DFT results

Calculations on orthorhombic Zr5BN4 [Cmcm] with r2SCAN yield a V/N of 12 Å^3/atom.
With r2SCAN, we obtain for orthorhombic Rb2ZnSnSe4 [Fddd] a V/N of 34 Å^3/atom.
Calculations on tetragonal Sc4CoNi2 [I4/mmm] with r2SCAN yield a V/N of 17 Å^3/atom.
Calculations on the (010) monoclinic Pb4Sn11TaTe16 surface [Cm] with r2SCAN+rVV10 yield a γ_surf of 0.5 J/m^2.
With r2SCAN, we obtain for C40 TiSi2 a volumetric mass density of 4.12 g/cc, a formation energy with respect to competing phases of 38 meV atom⁻¹, an E_coh of 5.18 eV per atom and a density of states at the Fermi energy of 0.39 per eV per atom. Experimentally, TiSi2 (Fddd) has a density of 4.043 g/cm³.
Calculations on C6O2F4 [P21/c] with GW (G0W0@r2SCAN) yield a calculated electronic band gap of 4.4 eV.
With r2SCAN+rVV10, we obtain for Ba2SnAs2 [P21/c] a net magnetic moment μ of 0.0 μB per atom.
With r2SCAN, we obtain for Cs16BrF15 [Fm-3m] a formation energy of -2.7 eV per atom.
Calculations on tetragonal MgHfN2 [I41/amd] with HSE06 with spin-orbit coupling where it matters, over all directions yield an electron effective mass of 0.27 m_0.
Calculations on Bi15FeV16O64 [I-4m2] with r2SCAN (remark: the magnetic order is undecided) yield a maximum local magnetic moment of 4.00 Bohr magnetons and a net magnetization of 0.04 T.
Calculations on the (001) monoclinic PbHg2I6 surface [C2/m] with r2SCAN+rVV10 yield a depth of the valence band maximum below the vacuum level in semilocal DFT of 6.35 eV and a depth of the conduction band minimum below the vacuum level in semilocal DFT of 4.66 eV.
Calculations on CuAu-type In0.5Ga0.5As with QSGW with the vertex yield a vertex-corrected QSGW band gap of 0.74 eV and a minimum direct band gap from QSGW with vertex corrections of 0.74 eV. In the lab, In0.5Ga0.5As (alloy) shows a band gap of 0.8 eV (polycrystal, 100 K, direct, n = 5e16 to 2.5e18 cm-3, photoconductivity). In the lab, In0.5Ga0.5As (alloy, F-43m) shows a band gap of 0.81 eV.
With r2SCAN, we obtain for the (110) surface of Mg2NiIr5B2 [P4/mbm] a r²SCAN adsorption energy of F of -2.278 eV.
With r2SCAN+rVV10, we obtain for K2Li2SnTe4 [Fmm2] a V/N of 31 Å^3/atom.
With r2SCAN+rVV10, we obtain for trigonal ScTa2S6 [P-31m] an energy per unit area required to peel a layer from the bulk of 21.8 meV Å⁻² and an exfoliation energy without dispersion correction of 4.97 meV Å⁻².
With r2SCAN+rVV10, we obtain for orthorhombic Li2BaAu3 [Cmcm] a formation energy of -0.6 eV per atom.
Calculations on monoclinic Ag2HgSnSe2S2 [C2] with HSE06 with spin-orbit coupling yield a CBM spin splitting (HSE06) of 1 meV, a linear-in-k spin-splitting parameter of the conduction band edge from HSE06 of 0.18 eV Å, a relative weight of the Rashba component in the HSE06 conduction-band-edge spin texture of 96 %, a proportion of conduction band edge spin polarization along one axis, HSE06 hybrid functional of 68 %, an overall single-axis fraction of the CBM spin texture (HSE06) of 68 % and a valence-band-edge valley splitting calculated with HSE06 of 0.000 meV.
With DD-r2SCANH with spin-orbit coupling, we obtain for orthorhombic CaSiAsP [I212121] a calculated electronic band gap of 2.0 eV.
With r2SCAN, we obtain for Zr2BN [R-3m] a bulk modulus B_0 of 209 GPa.
Calculations on tetragonal TbZrSb [I4/mmm] with r2SCAN+rVV10 yield a V/N of 25 Å^3/atom.
With r2SCAN, we obtain for orthorhombic La5Sb4Te [Immm] a V/N of 35 Å^3/atom.
Calculations on Ba2BiIrO6 [R-3] with r2SCAN yield a volumetric mass density of 8.38 g/cc, a formation energy with respect to competing phases of 19 meV atom⁻¹, an E_coh of 4.94 eV per atom and a density of states at the Fermi energy of 0.21 per eV per atom.
With r2SCAN, we obtain for the (010) orthorhombic Y3Au4Al7 surface [Immm] a γ_surf of 1.4 J/m^2.
With r2SCAN+rVV10, we obtain for tetragonal LiErTe2 [P-421m] a V/N of 29 Å^3/atom.
With r2SCAN, against HSE06's band edges, we obtain for Ti on Ta's site in Li5TaO5 [C2/m] a donor depth below E_c of 4.48 eV.
Calculations on hexagonal RbCu2In9 [P6/mmm] with r2SCAN+rVV10 yield a formation energy of -0.1 eV per atom.
Calculations on trigonal NiCu2 [P-3m1] with r2SCAN yield a calculated electronic band gap of 0.0 eV.
With r2SCAN+rVV10, we obtain for the (041) surface of YCoAl2 [Cmcm] (no spin) a γ_surf of 1.7 J/m^2.
With HSE06, we obtain for tetragonal Pr3BiO4Br4 [P4mm] (remark: 4f levels left out) a calculated minimum direct band gap of 4.80 eV and a calculated energy gap including spin-orbit interaction of 4.06 eV.
With r2SCAN, we obtain for a neutral Pd vacancy in Pd13Ga5 [C2/m] (Pd-rich) a formation energy of 1.0 eV.
Calculations on monoclinic Ag4CdSi2S7 [Cc] with HSE06 yield a V/N of 22 Å^3/atom.
With r2SCAN, we obtain for triclinic Ag5Al4 [P-1] a formation energy of 0.0 eV per atom.